First-principles data

With PBEsol (partly with r2SCAN force constants) + T-matrix and Boltzmann transport, we obtain for Hf on Si's site in 3C-SiC (space group F-43m) (neutral, 1e20 defects/cm³) (remark: the same calculation in r2SCAN missed its lab check; from a small supercell, whose images affect the defect strongly) a mean phonon scattering rate at 2 THz due solely to defect-induced IFC changes of 0.25 ns⁻¹, a mean phonon scattering rate at 3 THz due solely to defect-induced IFC changes of 1.4 ns⁻¹, a mean phonon scattering rate at 4 THz due solely to defect-induced IFC changes of 5.6 ns⁻¹, a mean phonon scattering rate at 6 THz due solely to defect-induced IFC changes of 69 ns⁻¹, a mean phonon scattering rate at 8 THz due solely to defect-induced IFC changes of 110 ns⁻¹ and a mean phonon scattering rate at 12 THz due solely to defect-induced IFC changes of 24 ns⁻¹.